DFT results

Q: What does LDA give for RbAlSbH [R3m] (remark: doubtful)?
A: The hole conductivity effective mass (directional harmonic mean) is 0.282 m_e.

Task: estimate the PBEsol result for the sodium silver gold telluride Na2AgAuTe2 [P-6m2].
Answer: compression modulus 34 GPa

Q: What does HSE06 give for a Gd2Si2O7(010) slab [P21/c] (11.0 Å thick film)?
A: The electron affinity (EA) is 1.70 eV.

Q: What does LDA give for an In_Pb center (site 2 of 3) in lead cadmium telluride Pb6CdTe7 [I4/mmm] (1 out of 12) (remark: doubtful: it includes the strain energy of another functional's geometry)?
A: The ΔE_sub is 0.22 eV.

Task: estimate the r2SCAN+rVV10 result for the (100) surface of Sc2Mn2Ga2C [C2/m] (13.0 Å film) (remark: doubtful: it includes the strain energy of another functional's geometry).
Answer: E_surf 1.65 J m-2

Q: What does HSE06 give for RbTlZn2Sb2 [P-3m1]?
A: The computed E_g is 0.98 eV.

Task: estimate the PET-MAD-S 1.6 (machine-learned potential) result for a Zr_Ca center in calcium carbide CaC6 [P63/mmc] (1 out of 8).
Answer: ΔE_sub 2.26 eV

Q: What does PBEsol+D3(BJ) give for a sheet of SrS2O6 [R3] (3 layers)?
A: The IP is 7.98 eV.

Task: estimate the PBEsol result for a neutral C vacancy (next to 3 Hf and 3 Zr) in HfZr2C2N [P3m1] (24-atom cell, from the pure elements).
Answer: formation enthalpy 1.74 eV

Q: What does PBEsol give for intermetallic Y2Zn4GaAl3 [P-4m2]?
A: The near-Fermi-level density of states (DOS, window half-width ≈ 0.4 eV) is 0.273 states/eV per atom.

Task: estimate the r2SCAN+rVV10 result for Ru substituting for W in 2H-WTe2 [P63/mmc] (12.5% Ru).
Answer: lattice parameter along the a axis 3.550 Å, c-axis lattice parameter 14.13 Å, average distance from the impurity site to the 6 nearest atoms 2.676 Å and relative change in volume per atom 0.253 %

Q: What does r²SCAN give for a Cu_Ni center (site 1 of 4) in intermetallic ScMn3Ni8 [P3m1] (1 out of 24)?
A: The near-Fermi-level density of states (DOS, window half-width ≈ 0.4 eV) is 0.784 states/eV per atom, the spin polarization near E_F is -49.02 %, the total magnetic moment per cell is 46.99 μ_B and the maximum site-projected spin moment is 4.033 μ_B.

Task: estimate the r²SCAN result for Hg2Zn3Cd5S4Se6 [Cm].
Answer: formation energy per atom -0.67 eV/atom

Task: estimate the WC result for an intermetallic TaNiCu(11-20) slab [P-6m2] (4.1 Å thick film) (remark: doubtful: it includes the strain energy of another functional's geometry).
Answer: E_surf 2.70 J m-2

Task: estimate the PBEsol result for intermetallic Cr2Ir3Rh9Pd2 [Fmm2] (remark: doubtful).
Answer: magnetic moment 0.05 Bohr magnetons per atom

Q: What does r2SCAN+SOC give for C substituting for N (next to 4 Ti and 2 W) in Ti2W2N3 [I4/mmm] (1 in 15)?
A: The near-Fermi-level density of states (DOS, window half-width ≈ 0.4 eV) is 0.353 states/eV per atom.

Task: estimate the r2SCAN+SOC result for the (100) surface plane of calcium yttrium silver sulfide CaYAgS3 [P21/m] (7.3 Å thick film).
Answer: IP 5.07 eV

Q: What does PET-OMAD-S (machine-learned potential) give for a Pb_Ge center (site 1 of 3) in Sn4Ge3Si3 [Cm] (1 out of 9)?
A: The ΔE_sub is 0.40 eV.

Task: estimate the SevenNet-l3i5 (machine-learned potential) result for SnGe3STe3 [Pm].
Answer: Voigt–Reuss–Hill shear modulus 11.67 GPa, Hill-averaged Young's modulus 30.82 GPa, ν_VRH 0.320, aggregate compressional wave velocity V_P 2.838 km s⁻¹, shear sound speed (polycrystalline) 1.461 km s⁻¹ and Θ_D (elastic) 159.4 K

Q: What does r²SCAN give for the (11-20) surface of MgBe2P2 [P-3m1] (9.1 Å film)?
A: The electron affinity (EA) is 3.77 eV.

Task: estimate the LDA result for a Co_Ni center in intermetallic InNiSn [F-43m] (1 out of 8).
Answer: near-Fermi-level density of states (DOS, window half-width ≈ 0.4 eV) 0.446 states/eV per atom

Q: What does HSE06 give for the (010) surface of TiWO5 [Cm] (5.7 Å film)?
A: The IP is 7.93 eV.

Task: estimate the WC result for NiPO4 [I41md].
Answer: magnetic moment 0.17 Bohr magnetons per atom

Task: estimate the LDA result for a Pd_Ru center (next to 3 Ga, 5 Nb and 6 Ru) in intermetallic Nb3Ru4Ga [R-3m] (25% Pd-doped).
Answer: near-Fermi-level density of states (DOS, window half-width ≈ 0.4 eV) 0.788 states/eV per atom

Task: estimate the LDA result for Co3Ni2Cu2 [R3m].
Answer: near-Fermi-level density of states (DOS, window half-width ≈ 0.4 eV) 1.066 states/eV per atom, spin polarization near E_F -54.95 % and maximum site-projected spin moment 1.568 μ_B

Q: What does rSCAN give for a neutral Si vacancy in Ni4GeSi [P4mm] (24-atom cell)?
A: The near-Fermi-level density of states (DOS, window half-width ≈ 0.4 eV) is 0.543 states/eV per atom.

Task: estimate the r2SCAN+SOC result for Ti3CAsN [P-3m1].
Answer: near-Fermi-level density of states (DOS, window half-width ≈ 0.4 eV) 0.360 states/eV per atom

Q: What does LDA give for SrInGaS4 [I222] (remark: doubtful: it includes the strain energy of another functional's geometry)?
A: The energy relative to the composition-weighted average of SrIn2S4 and SrGa2S4 in their I422 forms is 5.078 meV per atom.

Q: What does SevenNet-l3i5+D3(BJ) (machine-learned potential) give for a Ba2SrB2O6(100) slab [C2/m] (8.5 Å thick film)?
A: The E_surf is 0.94 J m-2.

Task: estimate the r²SCAN result for Ga substituting for Al (5-fold site) in Ba2MgAl3Ge4 [C222] (1 in 9).
Answer: ΔE_sub 0.02 eV

Q: What does LDA give for a Ba_Rb center (9-fold site) in rubidium bromide RbBr4 [P1] (1 out of 6)?
A: The total magnetic moment per cell is 1 μ_B and the maximum site-projected spin moment is 0.181 μ_B.

Task: estimate the r2SCAN+rVV10 result for Pb substituting for Sn in SnTiO3 [P-1] (1 in 6).
Answer: ΔE_sub -0.12 eV